r2SCAN + dilute-defect thermodynamics with r2SCAN vibrations gives Si_{Mo} in tetragonal MoSi2 (space group I4/mmm) (remark: not checked against measurements; may not be converged with the cell's size) a lg cd at thermal equilibrium, 400 °C, stoichiometric material, cd per lattice site of -27.4, a log10 ceq (per lattice site) at 400 °C, Mo-rich by 0.2 at.% of -60.1 and a log10 ceq (per lattice site) at 400 °C, Si-rich by 0.2 at.% of -5.3.
ωB97M-V//ωB97X-D3(BJ) predicts that the Mn(CF3)(CO)3⁻ + CO dissociation channel of gas-phase Mn(CF3)(CO)4⁻ (remark: not checked against measurements; the double hybrid and the other functionals disagree; far from the other functionals) has a reaction energy for dissociation at 0 K of 1.63 eV.
r2SCAN+rVV10//rev-vdW-DF2 gives the reaction MoH2Cp2* → MoH2(cyclo[CCHCHCHCH])(Cp)* + H* on Mo(110) (remark: the same calculation in rev-vdW-DF2 missed its lab check; it probably has a faster way to split) an energy of the activated complex relative to the reactant in the gas phase of -4.05 eV.
DFT-r2SCAN gives the Ca_{Hf}–F_{i} pair in monoclinic HfO2 (in the q = -3 charge state) (remark: such values missed their lab check, which had only other elements) a defect-induced change in the 4f binding energy of one hafnium atom 2.8 Å from the center of the defect (initial-state model, relative to the perfect crystal) of -0.65 eV and a defect-induced change in the 4f binding energy of one hafnium atom 3.2 Å from the center of the defect (initial-state model, relative to the perfect crystal) of -0.41 eV.
PBEsol on r2SCAN geometries predicts that an La atom dissolved interstitially in amorphous GeO2 (average of the lowest-energy sites of the cells) (remark: not checked against measurements; a learned potential made the glass) has a (3+/1+) charge transition level above the VBM of 1.23 eV.
HSE06 ΔSCF on r2SCAN+rVV10 geometries gives a surface Zn atom (bonded to 3 O, and to N of the adsorbate; 0.1 Å above the adsorbate-free surface's top heavy atom; one of 2 alike) beside the adsorbed product of the step N2H4 → NHNH2* + H* (N2H4 dissociates at a bond to H) on ZnO(10-10) (wurtzite, clean surface) (surface coverage 0.75 nm⁻²) (remark: its calibration, in a metal, may not carry over; the product may have lower forms) a Zn 2p3/2 binding energy (referenced to the vacuum level of the adsorbate-free surface, calibrated to one measured line) of 1026.17 eV.
r2SCAN+rVV10//rev-vdW-DF2 predicts that the dissociation of adsorbed SiH3Cl into adsorbed SiH2Cl and H on Co/Si-terminated CoSi(100) with 8.5 preadsorbed Cl atoms per nm² (1.17 nm² surface supercell) (remark: the same calculation in rev-vdW-DF2 missed its lab check on clean surfaces' barriers; the surface itself rearranges; the slab's lower magnetic state isn't used; it binds differently on the clean surface) has a transition-state destabilization relative to the clean surface, both energies referenced to the gas (positive = less stable) of 1.83 eV.
r2SCAN with semicore states gives an O atom (bonded to 1 Ga and 2 Zn at 1.85 to 1.92 Å) in gallium zinc oxide (amorphous, 1 Ga per 1 Zn) (quenched structure 6, no defects) (remark: such values missed their lab check; a learned potential made the glass) an oxygen-17 quadrupolar coupling C_Q of 5.25 MHz.
LAK on r2SCAN geometries gives an In atom (bonded to 5 O; to 6 O without the defect; 3.58 Å from the defect) at interstitial H (charge +1; as a hydroxyl; nearest metals Ga at 2.4 Å, Ga at 2.4 Å, Ga at 2.7 Å, In at 3.1 Å and Ga at 3.1 Å) in amorphous multicomponent oxide with In, Ga and Zn cations in a mole ratio of 1:4:1 (remark: such values missed their lab check, which had only other elements; a learned potential made the glass) a ¹¹⁵In quadrupolar coupling constant C_Q of 183 MHz.
ωB97X-D3(BJ) gives the activated complex in the gas-phase protolytic reaction between MoO2(NH2)Cl and NH3 that yields MoO2(NH2)2 and HCl (singlet-state reaction) a Mo-Cl distance (breaking bond) of 3.25 Å, a Mayer bond order of the breaking Mo–Cl bond of 0.21, a H-N distance (breaking bond) of 1.38 Å, a Mayer bond order of the breaking H–N bond of 0.31, an incipient Mo–N bond distance of 2.05 Å and a forming-bond Mo-N Mayer BO of 0.78.
DFT (LDA) predicts that polar orthorhombic (Pca21) Hf0.5Zr0.5O2 with uncompensated vacancies on 3.12% of the O sites ((111) film at 0% biaxial strain, one quasi-random Hf16Zr16O62 cell, uniform polarization reversal with the polar and spacer layers swapping roles) (remark: not checked against measurements) has a barrier height for polarization switching of 61.4 meV per formula unit, an E_reversed − E_initial (dopants fixed in place) of 13.8 meV per formula unit and a half the switched polarization along c of 57.9 μC cm⁻².
DD-r2SCAN predicts that the Fe_{Ga}–H_{i} pair in wurtzite GaN (space group P63mc) (M_tot = 5 μ_B at q = +1, M_tot = 4 μ_B at q = 0, metastable state at q = +1) has a (1+/0) charge transition level above the VBM of 1.34 eV and a (1+/0) charge transition level below the CBM of 2.35 eV.